Ge$_{2}$MnTe$_{4}$ (space group C2/m, No. 12) by r2SCAN => average DOS within approximately ±0.4 eV of the Fermi level 0.405 states/eV per atom, degree of spin polarisation around E$_{F}$ 12.85 %, ω$_{max}$(Γ) of the simulation cell 217.3 cm-1, largest local magnetic moment (spin contribution) 4.131 Bohr magnetons
HfMoSi4C6 (space group Pmm2) by r2SCAN => lowest ω$_{opt}$(Γ) (< 0 if imaginary) 65.49 cm-1
ZnSb2Se (space group R3m) by rVV10 => C$_{44}$ 10.78 GPa, Voigt-Reuss-Hill Poisson ratio ν$_{VRH}$ 0.293
CoAl2Cu (space group P4/mmm) by r2SCAN => volumetric mass density 6.025 g cm⁻³, average nearest-neighbor distance 2.485 Å, mean bond length at the Al site for 12-fold coordination 2.625 Å